Task: estimate the harmonic transition-state theory on optB88-vdW//rev-vdW-DF2 result for the reaction CH3OH* → CH3* + OH* on Ir(211) precovered with 1.6 (MeCp) per nm² (1.82 nm² cell) (remark: the same calculation in rev-vdW-DF2 missed its lab check on clean surfaces' barriers; a lower path, on which other bonds change too, may exist).
Answer: lg(k_fwd/s⁻¹) at 200 °C -1.9, lg(k_fwd/s⁻¹) at 300 °C 0.6, lg(k_fwd/s⁻¹) at 400 °C 2.5, log10 of the reverse rate constant in s⁻¹ at 300 °C, per site at unit coverages -9.4 and log10 of the reactive sticking probability at 300 °C, assuming no blocking by the layer -8.9

Q: What does r2SCAN ΔSCF give for a Zn atom (neighbours O at 1.92, 1.93, 1.98 and 2.08 Å; nearest metal Ga at 2.84 Å) in amorphous InGaZnO_x (In/Ga/Zn molar ratio 2/3/1) (defect-free quenched configuration #6) (remark: not checked against measurements; a learned potential made the glass)?
A: The EB(Zn 2p) − ⟨EB(Zn 2p, defect-free film)⟩ is 0.16 eV.

Task: estimate the r2SCAN result for an O atom (bonded to 2 In and 1 Zn; 2.87 Å from the defect) at an O vacancy holding two H (charge +2; as one H on metal and a hydroxyl; the missing O was bonded to 4 In; nearest metals In at 1.9 Å, In at 2.4 Å, In at 2.5 Å, In at 2.9 Å and Zn at 3.5 Å) in amorphous indium zinc oxide with an atomic In:Zn ratio of 2:1 (remark: not checked against measurements; a learned potential made the glass; without the cell's charged background, about 0.2 eV higher per unit of positive charge; with the core hole its sign may differ).
Answer: O 1s binding energy shift without final-state effects, relative to the O average in the defect-free film -0.10 eV and initial-state chemical shift of the O 1s XPS binding energy from the same atom's defect-free value 0.08 eV

Task: estimate the HSE06 result for lithium at the gallium position complexed with phosphorus at the nitrogen position in GaN (charge -1, spin 1/2, about C3v symmetry, nucleus: Ga with 4 N at 1.90 to 1.97 Å and 1 Li at 2.69 Å, 4.7 Å from the atom with the most spin, mean of 3 alike) (remark: the isotropic part lacks core polarization).
Answer: ⁶⁹Ga isotropic hyperfine coupling -1.20 MHz and axial hyperfine coupling constant b of ⁶⁹Ga (with A∥ = a + 2b) 3.06 MHz

Q: What does transition-state theory on r2SCAN+rVV10 give for one Kr atom in amorphous phase of LaAlO3 (at one cell's bottleneck, in a ring of 2 Al, 2 La and 4 O atoms, centred 2.11 Å from the nearest atom of the undisturbed glass, closest contact Kr to O 2.54 Å) (remark: not checked against measurements; a learned potential made the glass; bonds of the glass change; a lower path may be missing; uncertain by an order of magnitude or more; a real film may be far more permeable)?
A: The cell-specific log10 permeability (mol/(m s Pa), dilute gas, T = 25 °C) is -92.5, the cell-specific log10 permeability (mol/(m s Pa), dilute gas, T = 200 °C) is -63.7 and the cell-specific log10 permeability (mol/(m s Pa), dilute gas, T = 400 °C) is -49.2.

Task: estimate the LAK on r2SCAN geometries result for an O atom (bonded to 3 In; 3.10 Å from the defect) at an O vacancy holding one H (charge -1; as H on metal; the missing O was bonded to 1 In and 3 Zn; nearest metals Zn at 2.2 Å, Zn at 2.2 Å, Zn at 2.2 Å, In at 2.3 Å and Zn at 2.7 Å) in amorphous indium zinc oxide with an atomic In:Zn ratio of 1:1 (remark: such values missed their lab check; a learned potential made the glass; it may ionize in a larger cell; metals trap two of the electrons, and in HSE06 such forms are almost never as stable as charge +1).
Answer: C_Q(¹⁷O) 2.16 MHz

Task: estimate the binary-encounter-Bethe (BEB) theory on G0W0 levels//ωB97X-D3(BJ) result for gaseous SiMe2(SMe) (name: (methanethiolato)dimethylsilicon) (remark: not checked against measurements).
Answer: kiz (Maxwellian, Te = 2 eV) 9e-16 m³/s, kiz (Maxwellian, Te = 3 eV) 5.6e-15 m³/s, kiz (Maxwellian, Te = 5 eV) 3e-14 m³/s and kiz (Maxwellian, Te = 10 eV) 1.4e-13 m³/s

Q: What does rev-vdW-DF2 give for the reaction Co(iPr-amd)* + H* → Co* + HiPr-amd* on Co/Si-terminated CoSi2(110) (HiPr-amd: N,N'-diisopropylacetamidine, iPr-amd: N,N'-diisopropylacetamidinate) (remark: this method missed its lab check)?
A: The transition-state energy relative to the separately adsorbed reactants is 1.01 eV.

Task: estimate the HSE06 + a hydrogenic model with r2SCAN's band mass result for sodium at an interstitial site in Ga3AlP4 in No. 215 (alloy with ordered site occupancies) (remark: a lower state may be missing; this method missed its lab check).
Answer: E(+/0) - E_VBM 2.25 eV and E_CBM - E(+/0) 0.04 eV

Q: What does r2SCAN-D4//ωB97X-D3(BJ) give for the gas-phase dissociative electron attachment e⁻ + MgCp(vinyl) → Mg(vinyl)⁻ + Cp (remark: not checked against measurements)?
A: The 0 K thermochemical limit for the reaction is 2.62 eV.

Task: estimate the r2SCAN+rVV10 result for the reaction SiH2* → SiH* + H* (further dissociation; following SiH4 → SiH3* + H* and then SiH3* → SiH2* + H*; the grafted Si is bonded to three Co of the surface) on Co(0001) surface, no adsorbates or surface termination groups (surface cell area 0.84 nm²).
Answer: qB(reacting Si, TS) 1.17 e and qB(reacting H, TS) -0.27 e

Q: What does B3LYP-D4/C-PCM with no outer waters give for [Ga(C7H4O3)(H2O)4]⁺(aq) (octahedral, singlet, ligand bound by 1 carboxyl O and 1 phenolic O; ligand, in any protonation state: salicylate)?
A: The highest vibrational wavenumber in the harmonic approximation is 3800 cm^-1.

Task: estimate the r2SCAN+rVV10 result for the etch step (*Si)2(*SiH)SiH + H(g) → (*Si)(*SiH)SiH2 + *Si• (H• breaking the Si-Si back bond; biaxially strained by +2%) on Si(100)-(2×1), with one H on each dimer atom (1.23 nm² cell) (remark: this method missed its lab check on barriers; for an etchant aimed at that atom, though a free one may go elsewhere; no saddle was found; semilocal DFT tends to lower or remove radicals' barriers).
Answer: activation energy Ea referenced to the path's starting point 0.00 eV

Q: What does DD-r2SCAN give for zinc at the aluminum position complexed with copper at an interstitial site in α-Al2O3 (most favourable atomic arrangement for each defect charge) (remark: the supercell may bias an open shell's anisotropy; not checked against measurements)?
A: The sensitivity of the defect formation energy to biaxial tensile strain in the (001) plane, charge state +1, electron chemical potential at the VBM is -143 meV/%, the strain sensitivity of the defect formation energy under [100] uniaxial tensile stress, signed minimum over orientations (q = +1, Fermi level at VBM) is -65 meV/% and the strain coefficient of the formation energy (tension positive) for uniaxial loading along [100] with free lateral relaxation, most positive over orientations, charge +1, Fermi level at EV is -24 meV/%.

Task: estimate the binary-encounter-Bethe (BEB) theory on G0W0 levels//ωB97X-D3(BJ) result for gaseous GeCl3 (name: trichlorogermyl radical) (remark: not checked against measurements).
Answer: total electron-impact ionization cross section at 10 eV 0.0110 Å², total electron-impact ionization cross section at 12 eV 0.185 Å², total electron-impact ionization cross section at 15 eV 1.87 Å², total electron-impact ionization cross section at 20 eV 5.28 Å², total electron-impact ionization cross section at 30 eV 9.68 Å² and total electron-impact ionization cross section at 50 eV 12.9 Å²

Q: What does optB88-vdW//rev-vdW-DF2 give for the NH3* → NH2* + H* step on Mo(110) with a PhCH3 precoverage of 1.1 nm⁻² (1.75 nm² surface supercell) (remark: the same calculation in rev-vdW-DF2 missed its lab check on clean surfaces' barriers; the clean surface's cell may differ in width)?
A: The change in transition-state energy from the clean surface, with both energies relative to the gas is 0.08 eV.

Task: estimate the HISS result for Na on Zn's site next to a vacancy of O in wurtzite ZnO in P63mc (net spin 1 μB at charge 0 and 0 μB at charge -1) (remark: one charge is never the lowest (negative U); such values missed their lab check).
Answer: full width at half maximum of the emission band at 0 K for hole capture at charge -1 0.43 eV

Q: What does r2SCAN-D4/SMD//B3LYP-D4 give for aqueous HO2⁻ oxidizing the Si-Si bond of the silicon model cluster SiF3-SiF3 (3 more waters included explicitly, 1 mol dm⁻³ etchant, oxidation proceeds stepwise) (remark: this method missed its lab check)?
A: The ΔG of the reactant complex vs. separated reactants (25 °C) is 16.9 kJ/mol, the ΔG of TS1 for Si-O bond formation at 25 °C with respect to the separate reactants is 20.1 kJ/mol, the Gibbs free energy of the first intermediate (adduct) relative to the separated reactants at 25 °C is -100.0 kJ/mol, the Gibbs free energy of TS2 (Si–O bond formation) relative to the separated reactants at 25 °C is -87.9 kJ/mol, the G(INT2, adduct) − G(separated reactants) at 25 °C is -93.3 kJ/mol and the Gibbs energy of the third transition state relative to the separated reactants (Si-O forms, Si-Si breaks, O-O breaks and 3 H transfers, 25 °C) is -103.9 kJ/mol.

Q: What does PBEsol on r2SCAN geometries give for vacancy-mediated migration of zinc in TiSi in No. 62 (Si-site substitution plus Si vacancy, b < c < a cell convention) (remark: not checked against measurements; activation energies built on it missed their lab check)?
A: The Em along [100] is 2.91 eV, the Em (3D), upper bound is 2.99 eV and the E_saddle,max (solute hops) − E_min (solute–vacancy pair) is 2.77 eV.

Q: What does r2SCAN give for h-BN-like bulk Al0.75Sc0.25N (layers kept flat) with 2.08% cation-site Hf and 2.08% anion-site C substitution (zero stress, one Al35Sc12HfCN47 special quasirandom structure (SQS)) (remark: not checked against measurements)?
A: The ΔE relative to wurtzite is 114.2 meV per formula unit.

Q: What does transition-state theory on rev-vdW-DF2//r2SCAN+rVV10 give for the reaction N-WF3(NH2)2* + NH3 → N-WF2(NH2)3* + HF (co-reactant's ligand exchange; following N-H* + WF6 → N-WF5* + HF and then N-WF5* + NH3 → N-WF4(NH2)* + HF and then N-WF4(NH2)* + NH3 → N-WF3(NH2)2* + HF; the grafted W is bonded to one N of the surface; one surface proton has also moved) on (0001)-oriented beta-Si3N4 with surface concentrations of 6.0 NH2/nm2 and 6.0 NH/nm2 (1.50 nm² surface cell) (remark: r2SCAN+rVV10 missed its lab check on barriers; a higher saddle may lie on the way; other bonds change too; the products lie above the transition state)?
A: The decadic logarithm of the unimolecular rate constant (s⁻¹) for reaction of the adsorbed complex at 100 °C is 4.3, the decadic logarithm of the unimolecular rate constant (s⁻¹) for reaction of the adsorbed complex at 200 °C is 6.5, the decadic logarithm of the unimolecular rate constant (s⁻¹) for reaction of the adsorbed complex at 300 °C is 8.0 and the decadic logarithm of the unimolecular rate constant (s⁻¹) for reaction of the adsorbed complex at 400 °C is 9.1.

Q: What does HSE06 give for an Si vacancy containing added H near the interface of HfSiO4 with the (001) face of Si (d = 3.1 Å into Si, interface 1: upper Si(001)/HfSiO4) (remark: one site in one model; shallow levels aren't counted; includes a wider rearrangement of the stack; its depth differs with its charge)?
A: The q(EF = E_VBM), Si is 1 e and the stable charge state with the Fermi level at the conduction band minimum of Si is -1 e.

Task: estimate the ωB97X-D3(BJ) result for the reactant complex of the gas-phase reaction MoO2(acac)2 + cyclo[NHSiH2NHSiH2] → MoO(cyclo[NSiH2NHSiH2])(acac)2(OH) (singlet; second reactant: a molecular model of a silazane ring of two Si; surface modeled: silicon nitride; acac: acetylacetonate).
Answer: overall charge on the first reactant's atoms by Hirshfeld (stockholder) partitioning 0.10 e

Task: estimate the RPBE//rev-vdW-DF2 result for the reaction Cu(P(CH3)3)(Cp)* → Cu(Cp)* + P(CH3)3* on Al-terminated θ-CuAl2(001) precovered with 16.4 H per nm² (1.83 nm² surface supercell) (remark: the surface itself rearranges; the layer rearranges into a higher form than its reference, and a lower one may exist; may include a further rebuilding of the surface; the reactant is unbound in this method, so this means little).
Answer: Ea from the adsorbed reactant 0.42 eV

Q: What does transition-state theory on r2SCAN+rVV10 give for the reaction Ta-N + H2S → Ta-SH + H-N of one molecule with one Ta-N bond in amorphous phase of Ta3N5 (at one representative 2.09 Å Ta–N bond, attacked Ta coordinated by 5 N, leaving N by 4 Ta at 97°, 99° and 148° to that bond) (remark: not checked against measurements; a learned potential made the glass; other bonds change too; the attacked bond doesn't fully break; no tunnelling or back reaction)?
A: The log10 of the pre-exponential factor in s⁻¹ at 25 °C, including the zero-point contribution is 13.3, the log10 of the pre-exponential factor in s⁻¹ at 400 °C, including the zero-point contribution is 13.2 and the log10 of the pre-exponential factor in s⁻¹ at 900 °C, including the zero-point contribution is 13.2.

Q: What does RPBE give for carbon at the coincidence-lattice interface between the (111) face of Cu and the (110) face of W (areal solute density 1/1.11 nm⁻², commensurate 10:8 surface cells, θ = 5.3°, ε(W) = -0.3%, -2.3%) (remark: not checked against measurements; an idealized interface, with no sites tried inside the W)?
A: The E_seg at the most stable segregation site, relative to an interstitial site in bulk Cu (negative if bound) is -1.96 eV.

Task: estimate the LAK with a full core hole on r2SCAN geometries result for an O atom (neighbours Zn at 2.04 Å (which has 5 O), In at 2.07 Å (4 O), In at 2.12 Å (5 O), Zn at 2.14 Å (5 O); 2.73 Å from the defect) at an O vacancy (charge 0; the missing O was bonded to 2 In and 1 Zn; nearest metals In at 1.7 Å, In at 2.2 Å, Zn at 2.4 Å, In at 3.0 Å and In at 3.1 Å) in amorphous In-Ga-Zn oxide (In:Ga:Zn = 2:1:3) (1 eV broadening, energy scale calibrated to ZnO's measured peak) (remark: such values missed their lab check; a learned potential made the glass).
Answer: onset energy of the oxygen K-edge NEXAFS spectrum at the 0.25 Mb level 531.04 eV, intensity-weighted mean energy of the O K-edge absorption (528–548 eV) 538.40 eV, E_peak (O K-edge XAS, peak 1 of 4) 533.3 eV, position of the 2nd of 4 oxygen K-edge absorption peaks 535.6 eV, photon energy at the 3rd of 4 O K-edge absorption maxima 538.1 eV and position of the 4th of 4 absorption peaks at the O K edge 542.5 eV

Q: What does r2SCAN give for an O atom (bonded to 1 In and 2 Ga; 2.76 Å from the defect) at an O vacancy (charge +2; the missing O was bonded to 1 In, 1 Ga and 1 Zn; nearest metals Ga at 2.4 Å, Zn at 2.6 Å, In at 2.6 Å, Ga at 2.8 Å and Ga at 2.9 Å) in amorphous InGaZnO_x (In/Ga/Zn molar ratio 1/4/1) (remark: such values missed their lab check; a learned potential made the glass)?
A: The C_Q(¹⁷O) is 5.73 MHz and the EFG asymmetry parameter η is 0.27.

Q: What does HSE06-D3(BJ)//r2SCAN+rVV10 give for the reaction H(g) + F* → HF(g) (abstraction by a radical) at a surface Si atom on otherwise H-terminated 4H-SiC(11-20) (H adsorbed on a neighbouring C atom, 1.07 nm² slab cell) (remark: r2SCAN+rVV10 missed its lab check on barriers; a barrierless path may exist; a lower path may exist)?
A: The activation barrier relative to the adsorbed state is 1.67 eV, the ETS − E(separated reactants) is 1.64 eV, the backward barrier from the adsorbed products is 1.26 eV and the overall activation energy, largest rise from any state to a later one, with desorption included is 1.67 eV.

Q: What does HSE06 give for interstitial O near the interface of amorphous SiO2 on amorphous InGaZnO4 (model 2) (5.2 Å into the amorphous InGaZnO4 from interface 2, bonded to 1 O at charge +2, bonded to 1 Si + 2 Zn at charge -2) (remark: one site in one model; a metastable level; the glass itself may hold the carrier; the defect moves or rebonds away from this site; its depth differs with its charge; this method missed its lab check)?
A: The thermodynamic charge-state transition energy (0/-1) measured from the valence band top of amorphous InGaZnO4 is 1.76 eV, the (0/-1) charge transition level below the CBM of amorphous InGaZnO4 is 0.86 eV, the thermodynamic charge-state transition energy (0/-1) measured from the valence band top of amorphous SiO2 is 2.50 eV and the (0/-1) charge transition level below the CBM of amorphous SiO2 is 4.97 eV.

Task: estimate the r2SCAN+rVV10 result for polar orthorhombic (Pca21) HfO2 with Ca on 6.25% of the cation sites and Nb on 12.5% of the cation sites (stress-free, one quasi-random Hf26Nb4Ca2O64 cell, uniform polarization reversal with oxygen crossing the cation planes, through Pbcm).
Answer: cell volume per cation at the saddle point 32.57 Å3 and calculated energy gap (at the transition state) 3.19 eV

Q: What does r2SCAN give for K_Ta substitutional defect in amorphous Ta40W35Si25 (arithmetic mean over sites) (remark: not checked against measurements; a learned potential made the glass; only 2 sites gave a value)?
A: The substitutional formation energy referenced to bulk K and bulk Ta is 5.94 eV.